Calculated properties

Compound, Space group, System, Method, Lowest q = 0 optical phonon frequency ν_opt (minus sign if imaginary) [1/cm]
MoRuSi, "F4̄3m, No. 216", -, GGA-PBEsol, 230.8
MoSTe, "R3m, No. 160", [11̄00] axis strained uniaxially by +2%, r²SCAN+D3(BJ), 164.1
Si₅Ge₃, "P4̄3m, No. 215", -, r²SCAN, 108.8
Cu₂SnP₂Cl₂, "Fmm2, No. 42", -, PET-OMat-S (machine-learned potential), -25.29
PbCdTe2, I4/mcm, -, GGA-PBE, -39.07
Fe2PtPd9, P4/mmm, -, PET-OMat-S (machine-learned potential), 69.28
hcp metallic silver, "P6₃/mmc, No. 194", -, PET-OMAD-S (machine-learned potential), 75.72
Ca2YNbO6, Cc, -, MACE-MPA-0 (machine-learned potential), 24.42